ZrPbTeSe6 [Cm] was studied in r2SCAN meta-GGA, where its formation energy equals -0.54 eV/atom.
Within HSE06+D3, InSiTe3 [P-31m] (-2.4% axial strain along [1-100] at fixed cross-section) is found to have a calculated band gap of 0.97 eV.
LiTiRhSi [F-43m] was studied in GGA-PBEsol, where its calculated smallest direct gap equals 1.649 eV.
Within r2SCAN meta-GGA, ScAl2CNO [R-3m] (+3% axial strain along [11-20] at fixed cross-section) is found to have a mean distance to the nearest neighbour of 1.975 Å, a shortest distance from O to its first shell of neighbours of 1.860 Å and a longest distance from O to its first shell of neighbours of 1.860 Å.